First-principles data

B3P2Sb (space group I-4m2) / HSE06@PBE / calculated band gap 1.14 eV